Computed values

SiO₂/4H-SiC(112̄0) stack, O vacancy (charge 0; 3.1 Å into the amorphous SiO2 from the interface; nearest its centre are Si at 1.1 Å, Si at 1.5 Å and O at 1.8 Å) in a stack / PBEsol on HSE06 geometries (remark: atoms' shifts narrowly missed their lab check; one small model of the interface) / change in initial-state Si 2p binding energy caused by the defect at one atom 1.1 Å from its centre: -0.09 eV / change in initial-state Si 2p binding energy caused by the defect at one atom 1.5 Å from its centre: -0.15 eV / change in initial-state O 1s binding energy caused by the defect at one atom 1.8 Å from its centre: 0.00 eV / change in initial-state O 1s binding energy caused by the defect at one atom 2.4 Å from its centre: -0.03 eV / change in initial-state O 1s binding energy caused by the defect at one atom 2.5 Å from its centre: 0.04 eV / defect-induced O 1s core-level binding energy shift (initial-state approximation, mean of 2 atoms at 2.6 Å from the defect centre): -0.01 eV
SiO2 on Si(110), Si dangling bond (backed by two O and one Si) with added OH (charge 0; 1.6 Å into the amorphous SiO2 from the interface; nearest its centre are O at 0.5 Å, H at 1.0 Å and Si at 1.3 Å) in a stack / PBEsol on HSE06 geometries (remark: atoms' shifts narrowly missed their lab check; one small model of the interface) / change in initial-state Si 2p binding energy caused by the defect at one atom 1.3 Å from its centre: 0.23 eV / change in initial-state O 1s binding energy caused by the defect at one atom 2.2 Å from its centre: 0.00 eV / change in initial-state O 1s binding energy caused by the defect at one atom 2.5 Å from its centre: 0.05 eV / change in initial-state Si 2p binding energy caused by the defect at one atom 2.7 Å from its centre: 0.00 eV / initial-state O 1s core-level shift (CLS) in binding energy due to the defect for a single atom at 2.9 Å from its centre (lower in value of 2 inequivalent sites there): -0.04 eV / initial-state O 1s core-electron binding energy shift (ΔCEBE) induced by the defect on one atom lying 2.9 Å from its centre, the higher in value of 2 classes at that radius: 0.24 eV
SiO₂/GaN (polar faces), O vacancy (charge +2; 4.1 Å into the amorphous SiO2 from the interface at the N face (000-1) of GaN; nearest its centre are Si at 2.0 Å, Si at 2.1 Å and O at 2.3 Å) in a stack / PBEsol on HSE06 geometries (remark: atoms' shifts narrowly missed their lab check; one small model of the interface) / initial-state Si 2p core-electron binding energy shift (ΔCEBE) induced by the defect on one atom lying 3.5 Å from its centre, the higher in value of 2 classes at that radius: 1.77 eV / change in initial-state O 1s binding energy caused by the defect at one atom 3.5 Å from its centre: 0.62 eV / change in initial-state Si 2p binding energy caused by the defect at one atom 3.6 Å from its centre: 1.79 eV / change in initial-state O 1s binding energy caused by the defect at one atom 3.6 Å from its centre: 0.85 eV
Si₄O₅N₂ on (001) silicon, N dangling bond (backed by two Si) with added F (charge 0; 5.0 Å into the amorphous Si4O5N2 from the interface; nearest its centre are N at 0.7 Å, F at 0.7 Å and Si at 2.1 Å) in a stack / PBEsol on HSE06 geometries (remark: atoms' shifts narrowly missed their lab check; one small model of the interface) / change in initial-state Si 2p binding energy caused by the defect at one atom 3.2 Å from its centre: -0.04 eV / initial-state O 1s core-level shift (CLS) in binding energy due to the defect for a single atom at 3.2 Å from its centre (lower in value of 2 inequivalent sites there): -0.23 eV / initial-state O 1s core-electron binding energy shift (ΔCEBE) induced by the defect on one atom lying 3.2 Å from its centre, the higher in value of 2 classes at that radius: -0.01 eV / change in initial-state O 1s binding energy caused by the defect at one atom 3.3 Å from its centre: 0.20 eV / change in initial-state N 1s binding energy caused by the defect at one atom 3.4 Å from its centre: 0.22 eV / change in initial-state Si 2p binding energy caused by the defect at one atom 3.5 Å from its centre: 0.04 eV